First-principles data

crystal & symmetry & case & theory & remark & result \\
\hline
V$_4$ScN$_5$ & P4/mmm, tetragonal & - & DFT-PBE & doubtful & formation energy -0.6 eV per atom \\
TiZrBa$_2$O$_6$ & Pmm2, orthorhombic & - & DFT-PBE & - & formation energy -3.2 eV per atom \\
TaP & I4$_1$md, tetragonal & vanadium dopant on a Ta site, 1 out of 18 & DFT-r2SCAN & - & lattice constant a 3.312 Å; lattice constant c 11.42 Å; mean distance from the doped site to its 6 nearest neighbours 2.476 Å; change in volume per atom -0.700 % \\
Ba2ZrSnO6 & Fm-3m & - & DFT-r2SCAN & - & formation energy -3.1 eV per atom \\
anatase TiO$_2$ & I4$_1$/amd, tetragonal & N dopant on an O site, doped with 25% nitrogen and biaxially strained by +2.4% in the (001) plane & DFT-PBE & doubtful & largest spin moment on one atom 0.566 μB \\
ZrSi$_2$ & Cmcm, orthorhombic & Zn dopant on a Si site (next to 4 Si and 4 Zr), +1.2% biaxial strain in the (001) plane, 1/20 doping & DFT-PBE & - & lattice constant a 3.750 Å; lattice constant b 14.98 Å; lattice constant c 3.658 Å; mean distance from the doped site to its 8 nearest neighbours 2.759 Å; change in volume per atom 0.130 % \\
In$_2$SbBi & - & Ge dopant on a Bi site (site 2 of 3) in a sheet, 1 out of 6 & DFT (LDA) & doubtful: it includes the strain energy of another functional's geometry & substitution energy 0.7 eV \\
SnGeSe4 & - & sheet & HSE06@PBE & - & electron affinity 5.3 eV \\
Ti$_3$Hf & P6$_3$/mmc, hexagonal & (0001)-oriented surface, 9.3 Å slab & DFT (LDA) & doubtful: it includes the strain energy of another functional's geometry & surface energy 2.1 J/m² \\
MoWO$_6$ & Pmn2$_1$, orthorhombic & sheet, 1L & DFT-PBE & doubtful & electron affinity 7.7 eV \\
ZnMg$_4$O$_5$ & C2/m, monoclinic & (110)-oriented surface, 11.3 Å slab & DFT-PBE & doubtful: it includes the strain energy of another functional's geometry & surface energy 2.3 J/m² \\
WMo3Se4S2Te2 & Pm & - & PBE+D3(BJ) & - & volume 20 Å³ per atom \\
Ru2HgSi & P4/mmm & (110) surface, 8.3 Å film & PET-OMat-S (machine-learned potential) & - & surface energy 1.4 J/m² \\
Au$_4$RbCs$_3$ & Im$\bar{3}$m, cubic & - & DFT (LDA) & - & formation energy -0.2 eV per atom \\
AlLiS$_2$ & P3m1, trigonal & (11$\bar{2}$0)-oriented surface, 7.5 Å slab & DFT-PBEsol & - & electron affinity 3.5 eV \\
TaMoTe4 & P-6m2 & - & DFT-PBE & doubtful: the average over energy may be far from the value at the Fermi level itself, and can even change the other way & density of states within about 0.4 eV of the Fermi level 0.423 states/eV per atom \\